Ru3 W1 (space group No. 139), (100)-oriented surface, film thickness 9.5 Å by PBEsol → average DOS within approximately ±0.2 eV of the Fermi level 0.990 states/eV per atom
Ag1 Ga1 Sc1 (space group No. 71) by r2SCAN → average DOS within approximately ±0.2 eV of the Fermi level 0.626 states/eV per atom
Cu2 In1 Rh1 (space group No. 119), (100)-oriented surface, film thickness 5.8 Å by r2SCAN+SOC → average DOS within approximately ±0.2 eV of the Fermi level 0.351 states/eV per atom
UCrO4 (space group P21/c), (001) surface, 8.0 Å film by PBEsol (remark: doubtful) → average DOS within approximately ±0.2 eV of the Fermi level 0.708 states/eV per atom, spin polarization ratio near the Fermi energy 99.96 %
Ba1 Co2 Ga5 (space group No. 71), (010)-oriented surface, film thickness 10.3 Å by HSE06 (remark: doubtful) → average DOS within approximately ±0.2 eV of the Fermi level 0.299 states/eV per atom
Ba1 Fe1 Si3, (100)-oriented film, thickness t ≈ 8 Å (ordered-cell indices), Cu substitution at the outermost Fe sites by vdW-DF-cx → average DOS within approximately ±0.2 eV of the Fermi level 0.478 states/eV per atom
Ga4 Mg2 Y1 (space group No. 15), (001)-oriented surface, film thickness 14.4 Å by BEEF-vdW → average DOS within approximately ±0.2 eV of the Fermi level 0.451 states/eV per atom
As1 Pd4 (space group No. 114), (001)-oriented surface, film thickness 11.3 Å by TM → average DOS within approximately ±0.2 eV of the Fermi level 0.643 states/eV per atom
C1 Zr3 (space group No. 166) by LDA → average DOS within approximately ±0.2 eV of the Fermi level 1.107 states/eV per atom, average electron speed at the Fermi level 2.673 10⁵ m/s
Ca4 Mg1 (space group No. 114), (001)-oriented surface, film thickness 11.5 Å by WC → average DOS within approximately ±0.2 eV of the Fermi level 1.123 states/eV per atom
Ba1 Cu1 Sr2, (112̄0)-oriented film, thickness t ≈ 9 Å (ordered-cell indices), Eu substitution at the outermost Ba sites by r2SCAN → average DOS within approximately ±0.2 eV of the Fermi level 0.828 states/eV per atom, spin polarization ratio near the Fermi energy 49.46 %, largest atomic spin magnetic moment 6.771 μB
Fe2 Ge2 Th1 (space group No. 139), (101)-oriented surface, film thickness 7.5 Å by rVV10 (remark: doubtful: the cells may differ in a second way, such as a distortion that only some of them made, so their differences needn't come from the stated change) → average DOS within approximately ±0.2 eV of the Fermi level 0.910 states/eV per atom
Pd3Te2, (010) film, about 11 Å thick, with S for the outermost Te by HSE06 (remark: doubtful) → average DOS within approximately ±0.2 eV of the Fermi level 0.361 states/eV per atom
N5 Ti2 V2 Zr1 (space group No. 139), (001)-oriented surface, film thickness 10.6 Å by HSE06 → average DOS within approximately ±0.2 eV of the Fermi level 0.539 states/eV per atom
Ge1 Sn1 Te3 (space group No. 162), isolated sheet, number of layers: 3 by rVV10 → average DOS within approximately ±0.2 eV of the Fermi level 0.429 states/eV per atom
Ga4 La1 Sc2 (space group No. 71) by r2SCAN+SOC → average DOS within approximately ±0.2 eV of the Fermi level 0.524 states/eV per atom
Se1 Ti3 (space group No. 82), (100)-oriented surface, film thickness 10.1 Å by LDA → average DOS within approximately ±0.2 eV of the Fermi level 1.185 states/eV per atom
Au1 Hf1 N1, (010)-oriented film, thickness t ≈ 10 Å (ordered-cell indices), Ag substitution at the outermost Au sites by HSE06 (remark: doubtful) → average DOS within approximately ±0.2 eV of the Fermi level 0.247 states/eV per atom
PdZn3 (space group I4/mmm), (100) surface, 5.7 Å film by PBEsol → average DOS within approximately ±0.2 eV of the Fermi level 0.346 states/eV per atom
Mo2 Nb3 Ru1 (space group No. 65), (010)-oriented surface, film thickness 6.7 Å by r2SCAN → average DOS within approximately ±0.2 eV of the Fermi level 0.947 states/eV per atom
MgScRhZn (space group F-43m), (110) surface, 9.0 Å film by r2SCAN → average DOS within approximately ±0.2 eV of the Fermi level 0.654 states/eV per atom
Ti6CuTe2 (space group P-62m), (10-10) surface, 6.1 Å film by PBEsol → average DOS within approximately ±0.2 eV of the Fermi level 1.776 states/eV per atom
Ag1 Al2 Ni1 (space group No. 123) by r2SCAN → average DOS within approximately ±0.2 eV of the Fermi level 0.235 states/eV per atom, average electron speed at the Fermi level 9.644 10⁵ m/s
Al1 Ru6 Ti5 (space group No. 71), (001)-oriented surface, film thickness 12.9 Å by HSE12s → average DOS within approximately ±0.2 eV of the Fermi level 0.384 states/eV per atom
B1 Co2 (space group No. 140), (100)-oriented surface, film thickness 4.9 Å by HSE06 → average DOS within approximately ±0.2 eV of the Fermi level 0.098 states/eV per atom, spin polarization ratio near the Fermi energy 82.16 %, largest atomic spin magnetic moment 1.796 μB
Pt2AuAg8 (space group C2/m), (001) surface, 18.3 Å film by r2SCAN → average DOS within approximately ±0.2 eV of the Fermi level 0.293 states/eV per atom
CdO (space group Fm-3m), (001) surface, 21.2 Å film by LDA → average DOS within approximately ±0.2 eV of the Fermi level 0.234 states/eV per atom
Fe4 Mo1 (space group No. 87), (110)-oriented surface, film thickness 4.5 Å by r2SCAN (remark: doubtful) → average DOS within approximately ±0.2 eV of the Fermi level 1.000 states/eV per atom, spin polarization ratio near the Fermi energy -51.48 %, largest atomic spin magnetic moment 2.909 μB
Ba1 Ni3 (space group No. 166), (112̄0)-oriented surface, film thickness 4.1 Å by LDA → average DOS within approximately ±0.2 eV of the Fermi level 1.842 states/eV per atom, spin polarization ratio near the Fermi energy -61.73 %, largest atomic spin magnetic moment 0.522 μB
inverse Heusler Mn2CoGa (space group F-43m), (110) surface, 4.0 Å film by PBEsol → average DOS within approximately ±0.2 eV of the Fermi level 0.665 states/eV per atom, spin polarization ratio near the Fermi energy -33.93 %, largest atomic spin magnetic moment 3.765 μB
Sc2NiIn2Sn4 (space group Cmmm) by PBEsol → average DOS within approximately ±0.2 eV of the Fermi level 0.535 states/eV per atom, shear modulus (VRH average) 38.59 GPa, VRH Young's modulus 98.94 GPa, polycrystalline Poisson's ratio ν (Hill average) 0.282, longitudinal wave velocity of the polycrystalline aggregate 4.174 km s⁻¹, S-wave velocity of the polycrystalline material 2.300 km s⁻¹
Cu1 Sc1 Y1, (110)-oriented film, thickness t ≈ 12 Å (ordered-cell indices), Ag substitution at the outermost Cu sites by r2SCAN → average DOS within approximately ±0.2 eV of the Fermi level 1.360 states/eV per atom